Calculated properties

| Compound | Space group | Functional | Remark | Formation energy [eV per atom] |
|---|---|---|---|---|
| K2PdH6 | Fm-3m | r2SCAN+SOC | doubtful: it includes the strain energy of another functional's geometry | -0.3 |